Calculations on gaseous SnH2Me2 (name: dihydridodimethyltin) with binary-encounter-Bethe (BEB) theory on Hartree-Fock orbitals with an ωB97M-V threshold (remark: not checked against measurements) yield an electron-impact ionisation rate coefficient for Maxwellian electrons at kT = 2 eV of 2.6e-16 m³/s, an electron-impact ionisation rate coefficient for Maxwellian electrons at kT = 3 eV of 2.3e-15 m³/s, an electron-impact ionisation rate coefficient for Maxwellian electrons at kT = 5 eV of 1.5e-14 m³/s and an electron-impact ionisation rate coefficient for Maxwellian electrons at kT = 10 eV of 7.9e-14 m³/s.
With binary-encounter-Bethe (BEB) theory on Hartree-Fock orbitals with an ωB97M-V threshold, we obtain for gaseous As(OMe)3 (name: trimethoxyarsine) (remark: not checked against measurements) an electron-impact ionisation rate coefficient for Maxwellian electrons at kT = 2 eV of 2.3e-16 m³/s, an electron-impact ionisation rate coefficient for Maxwellian electrons at kT = 3 eV of 2.1e-15 m³/s, an electron-impact ionisation rate coefficient for Maxwellian electrons at kT = 5 eV of 1.5e-14 m³/s and an electron-impact ionisation rate coefficient for Maxwellian electrons at kT = 10 eV of 9.2e-14 m³/s.
With binary-encounter-Bethe (BEB) theory on Hartree-Fock orbitals with an ωB97M-V threshold, we obtain for gaseous c-C4H2F6 (name: 1,1,2,2,3,3-hexafluorocyclobutane) (remark: not checked against measurements; its ionization threshold is unsure) an electron-impact ionisation rate coefficient for Maxwellian electrons at kT = 2 eV of 3.2e-17 m³/s, an electron-impact ionisation rate coefficient for Maxwellian electrons at kT = 3 eV of 4.3e-16 m³/s, an electron-impact ionisation rate coefficient for Maxwellian electrons at kT = 5 eV of 4.8e-15 m³/s and an electron-impact ionisation rate coefficient for Maxwellian electrons at kT = 10 eV of 4.1e-14 m³/s.
Calculations on gaseous Sn(iPr)(NMe2) (name: (dimethylamido)(isopropyl)tin) with binary-encounter-Bethe (BEB) theory on Hartree-Fock orbitals with an ωB97M-V threshold (remark: not checked against measurements) yield an electron-impact ionisation rate coefficient for Maxwellian electrons at kT = 2 eV of 1.1e-15 m³/s, an electron-impact ionisation rate coefficient for Maxwellian electrons at kT = 3 eV of 6.4e-15 m³/s, an electron-impact ionisation rate coefficient for Maxwellian electrons at kT = 5 eV of 3.4e-14 m³/s and an electron-impact ionisation rate coefficient for Maxwellian electrons at kT = 10 eV of 1.5e-13 m³/s.
With binary-encounter-Bethe (BEB) theory on Hartree-Fock orbitals with an ωB97M-V threshold, we obtain for gaseous MoCl(CO)5 (name: pentacarbonylchloromolybdenum) (remark: not checked against measurements; Hartree-Fock's electronic state may differ from DFT's) an electron-impact ionisation rate coefficient for Maxwellian electrons at kT = 2 eV of 5.4e-16 m³/s, an electron-impact ionisation rate coefficient for Maxwellian electrons at kT = 3 eV of 3.8e-15 m³/s, an electron-impact ionisation rate coefficient for Maxwellian electrons at kT = 5 eV of 2.3e-14 m³/s and an electron-impact ionisation rate coefficient for Maxwellian electrons at kT = 10 eV of 1.2e-13 m³/s.
Calculations on gaseous SiMe2F2 (name: difluorodimethylsilane) with binary-encounter-Bethe (BEB) theory on Hartree-Fock orbitals with an ωB97M-V threshold (remark: not checked against measurements) yield an electron-impact ionisation rate coefficient for Maxwellian electrons at kT = 2 eV of 6.9e-17 m³/s, an electron-impact ionisation rate coefficient for Maxwellian electrons at kT = 3 eV of 8.2e-16 m³/s, an electron-impact ionisation rate coefficient for Maxwellian electrons at kT = 5 eV of 7.4e-15 m³/s and an electron-impact ionisation rate coefficient for Maxwellian electrons at kT = 10 eV of 5e-14 m³/s.
With binary-encounter-Bethe (BEB) theory on Hartree-Fock orbitals with an ωB97M-V threshold, we obtain for gaseous Ru(OAc)2 (name: bis(acetato)ruthenium) (remark: not checked against measurements; Hartree-Fock's electronic state may differ from DFT's) an electron-impact ionisation rate coefficient for Maxwellian electrons at kT = 2 eV of 2.5e-16 m³/s, an electron-impact ionisation rate coefficient for Maxwellian electrons at kT = 3 eV of 2.2e-15 m³/s, an electron-impact ionisation rate coefficient for Maxwellian electrons at kT = 5 eV of 1.7e-14 m³/s and an electron-impact ionisation rate coefficient for Maxwellian electrons at kT = 10 eV of 1e-13 m³/s.
With binary-encounter-Bethe (BEB) theory on Hartree-Fock orbitals with an ωB97M-V threshold, we obtain for gaseous RuF2(CO) (name: carbonyldifluororuthenium) (remark: not checked against measurements; Hartree-Fock's electronic state may differ from DFT's) an electron-impact ionisation rate coefficient for Maxwellian electrons at kT = 2 eV of 6.1e-17 m³/s, an electron-impact ionisation rate coefficient for Maxwellian electrons at kT = 3 eV of 6.6e-16 m³/s, an electron-impact ionisation rate coefficient for Maxwellian electrons at kT = 5 eV of 5.9e-15 m³/s and an electron-impact ionisation rate coefficient for Maxwellian electrons at kT = 10 eV of 4.1e-14 m³/s.